Calculated properties

amorphous SiO2 of ordinary density, built by bond switching, one HCl molecule by PBE0-D3(BJ) on r²SCAN+rVV10 geometries (remark: not checked against measurements; the glass is a bond-switching model) => solution energy at the lowest site (from the free gas, negative if bound, median over 5 cells) -0.43 eV
Ga2O3 with an amorphous structure, one Ar atom by r²SCAN+rVV10 (remark: not checked against measurements; a learned potential made the glass) => solution energy at the lowest site (from the free gas, negative if bound, median over 5 cells) 0.77 eV, solution energy at the lowest site with zero-point energy (from the free gas, negative if bound, median over 5 cells) 0.79 eV
GeS2 with an amorphous structure, one triplet O2 molecule by r²SCAN+rVV10 (remark: not checked against measurements; a learned potential made the glass; the search can miss sites where the gas takes an electron or reacts) => solution energy at the lowest site (from the free gas, negative if bound, median over 5 cells) -0.26 eV, solution energy at the lowest site with zero-point energy (from the free gas, negative if bound, median over 5 cells) -0.24 eV
La2Si2O7 with an amorphous structure, one triplet O2 molecule by PBE0-D3(BJ) on r²SCAN+rVV10 geometries (remark: not checked against measurements; a learned potential made the glass; the search can miss sites where the gas takes an electron or reacts) => solution energy at the lowest site (from the free gas, negative if bound, median over 5 cells) 0.42 eV